| Crystal | Case | Theory | Remark | Result |
|---|---|---|---|---|
| α-cristobalite SiO2(101) surface with a single-silanol density of 4.9 nm⁻² | reaction O-H* + SiPh(OMe)3 → O-Si(OMe)3* + C6H6 (first ligand exchange), periodic surface cell, 1.63 nm² | transition-state theory on ωB97M-V//r2SCAN+rVV10 | r2SCAN+rVV10 missed its lab check on barriers | lg(k/s⁻¹), adsorbed state → TS, at 100 °C -11.4; lg(k/s⁻¹), adsorbed state → TS, at 200 °C -6.3; lg(k/s⁻¹), adsorbed state → TS, at 300 °C -3.0; lg(k/s⁻¹), adsorbed state → TS, at 400 °C -0.6 |
| Mo(110) clean surface | reaction BH3 → BH2* + H* (dissociative adsorption), periodic surface cell, 1.12 nm² | transition-state theory on rev-vdW-DF2//r2SCAN+rVV10 | r2SCAN+rVV10 missed its lab check on barriers | lg(k/s⁻¹), adsorbed state → TS, at 100 °C 9.1; lg(k/s⁻¹), adsorbed state → TS, at 200 °C 10.1; lg(k/s⁻¹), adsorbed state → TS, at 300 °C 10.7; lg(k/s⁻¹), adsorbed state → TS, at 400 °C 11.2 |
| otherwise clean Si(001)-2×1 under −3.0% in-plane strain | reaction H* + H* → H2(g) (recombinative desorption) at neighbouring atoms of two dimers in one row (Si-H and Si-H), periodic surface cell, 2.22 nm² | transition-state theory on HSE06-D3(BJ)//r2SCAN+rVV10 | r2SCAN+rVV10 missed its lab check on barriers; a state with two lone dangling bonds may have a lower, spin-polarized form | log10 of the rate constant in s⁻¹ at 400 °C -0.8; log10 of the rate constant in s⁻¹ at 600 °C 2.4; log10 of the rate constant in s⁻¹ at 800 °C 4.5; log10 of the rate constant in s⁻¹ at 1000 °C 5.9 |
| hydroxyl-terminated α-Al2O3(0001), 15.3 bridging OH per nm² | reaction O-H* + (O)2MoCl3* → (O)3MoCl2* + HCl (later ligand exchange; following O-H* + MoCl5 → O-MoCl4* + HCl and then O-H* + O-MoCl4* → (O)2MoCl3* + HCl; the grafted Mo is bonded to two O and one OH of the surface), periodic surface cell, 1.37 nm² | transition-state theory on rev-vdW-DF2//r2SCAN+rVV10 | r2SCAN+rVV10 missed its lab check on barriers; a higher saddle may lie on the way; the products lie above the transition state | log10 k_int (k_int in s⁻¹, from an intermediate) at 100 °C 5.2; log10 k_int (k_int in s⁻¹, from an intermediate) at 200 °C 6.9; log10 k_int (k_int in s⁻¹, from an intermediate) at 300 °C 8.1; log10 k_int (k_int in s⁻¹, from an intermediate) at 400 °C 8.9 |